Computed values

r²SCAN+rVV10 on rescaled r²SCAN geometries run on IrAl (Pm-3m), interstitial Cl, under 1 bar of Cl2, if no compound forms (remark: not checked against measurements; the real crystal is probably full of vacancies, unlike this ideal one; the small cell strains the interstitial, raising its energy) finished: log₁₀ ceq (dissolved Cl atoms per host atom, T = 100 °C) = -118.7, log₁₀ ceq (dissolved Cl atoms per host atom, T = 400 °C) = -67.8, log₁₀ ceq (dissolved Cl atoms per host atom, T = 800 °C) = -44.1
GGA-PBEsol run on wolfram (Im3̄m), hop of a single Sb impurity into an adjacent W vacancy, jump vector (0.5, 0.5, 0.5) in fractional coordinates, jump length 2.74 Å (remark: not checked against measurements) finished: forward hop barrier = 0.47 eV